First-principles data

Task: estimate the r2SCAN on r2SCAN+rVV10 geometries result for a Si atom (bonded to 4 Cl) of intact adsorbed SiCl4 on bare β-Si3N4(10-10) (coverage 0.76 per nm²) (remark: at best metastable, as a reacted form is lower).
Answer: Si Bader charge (ground state) 2.88 e